DFT results

When Al3InP2As2 (No. 160) (at 6 GPa) is calculated with GGA-PBEsol, the calculated minimum direct band gap is 1.919 eV.

We ran HSE on ordered Sc0.5In0.5N (No. 166) (+2.4% biaxial strain in the (0001) plane) and found that its calculated minimum direct band gap is 3.174 eV.

When CaZrPbO5 (P-1) (+2.4% uniaxial strain along [100], other dimensions held) is calculated with r²SCAN, the calculated minimum direct band gap is 1.964 eV.

When W2HgZn3O8 (No. 1) (-2.4% uniaxial strain along [001]) is calculated with GGA-PBEsol, the calculated minimum direct band gap is 1.239 eV.

When ZnSrOTe (No. 186) (-1.5% biaxial strain in the (10-10) plane) is calculated with HSE, the calculated minimum direct band gap is 2.945 eV.

When AgH4MoNO4 (No. 82) is calculated with r2SCAN+D3(BJ), the calculated minimum direct band gap is 3.737 eV.

When ordered Hf0.5Zr0.5O2 (No. 65) is calculated with DSH, the calculated minimum direct band gap is 6.255 eV.

We ran B3PW91 on HfZnCu2Se4 (No. 121) and found that its calculated minimum direct band gap is 2.342 eV.